First-principles data

At the ωB97M-V/SMD//B3LYP-D4 with no outer waters level, aqueous [Sn(C2H4NO2)2] (distorted pyramidal, with the ion at the apex, singlet, ligand bound by 2 amine N and 2 carboxyl O; ligand, in any protonation state: glycinate) shows an orbital energy of the HOMO of -8.917 eV, an ε_LUMO (orbital may be diffuse) of 0.835 eV, a continuum-model energy of solvation of -140.3 kJ/mol and a dipole moment μ of 10.98 D.

According to ωB97M-V/SMD//B3LYP-D4 with no outer waters, [Sr(C3H3O4)(H2O)6]⁺ in aqueous solution (dodecahedral, singlet, ligand bound by 2 carboxyl O, protonated at carboxyl O; ligand, in any protonation state: malonate) has an orbital energy of the HOMO of -10.263 eV, an ε_LUMO (orbital may be diffuse) of 0.312 eV, a continuum-model energy of solvation of -400.2 kJ/mol and a molecular dipole moment referenced to the center of mass of 21.80 D.

According to ωB97M-V/SMD//B3LYP-D4 with no outer waters, [Pt(CH2N5)2(H2O)2](aq) (square planar, singlet, ligand bound by 2 ring N; ligand, in any protonation state: 5-aminotetrazolate) has an orbital energy of the HOMO of -8.812 eV, an ε_LUMO (orbital may be diffuse) of 0.681 eV, a continuum-model energy of solvation of -145.9 kJ/mol and a dipole moment μ of 15.60 D.

At the ωB97M-V/SMD//B3LYP-D4 with no outer waters level, aqueous [Sr(H3SiO4)(OH)(H2O)6] (distorted dodecahedral, singlet, ligand bound by 1 OH, protonated at O ×2 and coordinated O; ligand, in any protonation state: silicate) shows an orbital energy of the HOMO of -9.854 eV, an ε_LUMO (orbital may be diffuse) of 0.360 eV, a continuum-model energy of solvation of -350.1 kJ/mol and a dipole moment μ of 30.50 D.

According to ωB97M-V/SMD//B3LYP-D4 with no outer waters, [Pd(C2H4NO2)(OH)(H2O)](aq) (square planar, singlet, ligand bound by 1 amine N and 1 carboxyl O; ligand, in any protonation state: glycinate) has an orbital energy of the HOMO of -9.287 eV, an ε_LUMO (orbital may be diffuse) of 0.450 eV, a continuum-model energy of solvation of -150.6 kJ/mol and a dipole moment μ of 7.34 D.

At the ωB97M-V/SMD//B3LYP-D4 with no outer waters level, aqueous [Ag(C2H4NO2)(OH)]⁻ (linear, singlet, ligand bound by 1 amine N; ligand, in any protonation state: glycinate) shows an orbital energy of the HOMO of -9.112 eV, an ε_LUMO (orbital may be diffuse) of 0.830 eV, a continuum-model energy of solvation of -328.8 kJ/mol and a molecular dipole moment referenced to the center of mass of 14.86 D.

At the ωB97M-V/SMD//B3LYP-D4 with no outer waters level, [Bi(HSO4)(H2O)7]²⁺ in aqueous solution (dodecahedral, singlet, ligand bound by 1 sulfuryl O, protonated at sulfuryl O; ligand, in any protonation state: sulfate) shows an orbital energy of the HOMO of -10.764 eV, an ε_LUMO (orbital may be diffuse) of 0.371 eV, a continuum-model energy of solvation of -1155.4 kJ/mol and a molecular dipole moment referenced to the center of mass of 27.28 D.

According to ωB97M-V/SMD//B3LYP-D4 with no outer waters, [WO(C3H2O4)(OH)(H2O)2](aq) (distorted octahedral, doublet, ligand bound by 2 carboxyl O; ligand, in any protonation state: malonate) has an orbital energy of the HOMO of -8.438 eV, an ε_LUMO (orbital may be diffuse) of 0.188 eV, a continuum-model energy of solvation of -201.7 kJ/mol and a dipole moment μ of 14.67 D.

At the ωB97M-V/SMD//B3LYP-D4 with no outer waters level, [Mn(C3H3O4)(H2O)4]⁺ in aqueous solution (octahedral, sextet, ligand bound by 2 carboxyl O, protonated at carboxyl O; ligand, in any protonation state: malonate) shows an orbital energy of the HOMO of -9.335 eV, an ε_LUMO (orbital may be diffuse) of 0.425 eV, a continuum-model energy of solvation of -403.8 kJ/mol and a molecular dipole moment referenced to the center of mass of 19.23 D.

According to ωB97M-V/SMD//B3LYP-D4 with no outer waters, the [Bi(C2H6NO)(C2H8NO)(H2O)4]3+ cation in aqueous media (distorted pentagonal bipyramidal, singlet, ligand bound by 1 alcohol O, 1 alcohol OH and 1 amine N, protonated at amine N and coordinated alcohol O; ligand, in any protonation state: ethanolamine) has an orbital energy of the HOMO of -10.387 eV, an ε_LUMO (orbital may be diffuse) of 0.418 eV, a continuum-model energy of solvation of -1661.4 kJ/mol and a molecular dipole moment referenced to the center of mass of 6.21 D.

At the ωB97M-V/SMD//B3LYP-D4 with no outer waters level, [Pb(CH2N5)(OH)(H2O)3](aq) (roughly square pyramidal, singlet, ligand bound by 1 ring N; ligand, in any protonation state: 5-aminotetrazolate) shows an orbital energy of the HOMO of -8.712 eV, an ε_LUMO (orbital may be diffuse) of 0.717 eV, a continuum-model energy of solvation of -182.4 kJ/mol and a dipole moment μ of 12.81 D.

At the ωB97M-V/SMD//B3LYP-D4 with no outer waters level, [Ru(C10H12N2O8)(OH)]²⁻(aq) (octahedral, doublet, ligand bound by 2 amine N and 3 carboxyl O; ligand, in any protonation state: ethylenediaminetetraacetate) shows an orbital energy of the HOMO of -8.385 eV, an ε_LUMO (orbital may be diffuse) of -0.146 eV, a continuum-model energy of solvation of -754.5 kJ/mol and a molecular dipole moment referenced to the center of mass of 14.36 D.

According to ωB97M-V/SMD//B3LYP-D4 with no outer waters, [Ge(C3H4O3)(OH)4]²⁻(aq) (octahedral, singlet, ligand bound by 1 alcohol O and 1 carboxyl O; ligand, in any protonation state: L-lactate) has an orbital energy of the HOMO of -9.365 eV, an ε_LUMO (orbital may be diffuse) of 0.907 eV, a continuum-model energy of solvation of -858.0 kJ/mol and a molecular dipole moment referenced to the center of mass of 5.07 D.

At the ωB97M-V/SMD//B3LYP-D4 with no outer waters level, [Au(C10H13N2O8)(OH)]3− in water (linear, singlet, ligand bound by 1 carboxyl O, protonated at amine N; ligand, in any protonation state: ethylenediaminetetraacetate) shows an orbital energy of the HOMO of -8.248 eV, an ε_LUMO (orbital may be diffuse) of 0.990 eV, a continuum-model energy of solvation of -1459.2 kJ/mol and a molecular dipole moment referenced to the center of mass of 15.81 D.

At the ωB97M-V/SMD//B3LYP-D4 with no outer waters level, [ReO3(C2H4O2)(OH)](aq) (distorted trigonal bipyramidal, singlet, ligand bound by 1 carboxyl O, protonated at carboxyl O; ligand, in any protonation state: acetate) shows an orbital energy of the HOMO of -11.100 eV, an ε_LUMO (orbital may be diffuse) of -0.455 eV, a continuum-model energy of solvation of -77.5 kJ/mol and a dipole moment μ of 8.50 D.

According to ωB97M-V/SMD//B3LYP-D4 with no outer waters, aqueous [Cu(C8H4O4)(H2O)2]⁻ (T-shaped, singlet, ligand bound by 1 carboxyl O; ligand, in any protonation state: phthalate) has an orbital energy of the HOMO of -8.425 eV, an ε_LUMO (orbital may be diffuse) of 0.629 eV, a continuum-model energy of solvation of -370.5 kJ/mol and a molecular dipole moment referenced to the center of mass of 11.13 D.

At the ωB97M-V/SMD//B3LYP-D4 with no outer waters level, the [Co(C2H7NO)2(H2O)2]3+ cation in aqueous media (octahedral, singlet, ligand bound by 2 alcohol OH and 2 amine N, protonated at coordinated alcohol O ×2; ligand, in any protonation state: ethanolamine) shows an orbital energy of the HOMO of -11.879 eV, an ε_LUMO (orbital may be diffuse) of -0.905 eV, a continuum-model energy of solvation of -1817.3 kJ/mol and a molecular dipole moment referenced to the center of mass of 1.54 D.

At the ωB97M-V/SMD//B3LYP-D4 with no outer waters level, [Pt(C3H4N2)(OH)4(H2O)](aq) (octahedral, singlet, ligand bound by 1 ring N, protonated at ring N; ligand, in any protonation state: pyrazole) shows an orbital energy of the HOMO of -9.660 eV, an ε_LUMO (orbital may be diffuse) of 0.384 eV, a continuum-model energy of solvation of -127.7 kJ/mol and a dipole moment μ of 7.86 D.

According to ωB97M-V/SMD//B3LYP-D4 with no outer waters, [Hf(C2H5O2)(OH)(H2O)6]²⁺ in aqueous solution (dodecahedral, singlet, ligand bound by 1 alcohol O, protonated at alcohol O; ligand, in any protonation state: ethylene glycol) has an orbital energy of the HOMO of -10.226 eV, an ε_LUMO (orbital may be diffuse) of 0.425 eV, a continuum-model energy of solvation of -873.1 kJ/mol and a molecular dipole moment referenced to the center of mass of 11.30 D.

According to ωB97M-V/SMD//B3LYP-D4 with no outer waters, aqueous [Hf(C6H5O3)(OH)(H2O)4]²⁺ (pentagonal bipyramidal, singlet, ligand bound by 1 carbonyl O and 1 phenolic O; ligand, in any protonation state: maltolate) has an orbital energy of the HOMO of -8.937 eV, an ε_LUMO (orbital may be diffuse) of 0.120 eV, a continuum-model energy of solvation of -832.1 kJ/mol and a molecular dipole moment referenced to the center of mass of 13.35 D.

At the ωB97M-V/SMD//B3LYP-D4 with no outer waters level, [Hf(C3H6NO3)(OH)3(H2O)](aq) (distorted octahedral, singlet, ligand bound by 1 alcohol O and 1 carboxyl O, protonated at amine N; ligand, in any protonation state: L-serinate) shows an orbital energy of the HOMO of -9.813 eV, an ε_LUMO (orbital may be diffuse) of 0.688 eV, a continuum-model energy of solvation of -287.0 kJ/mol and a dipole moment μ of 21.70 D.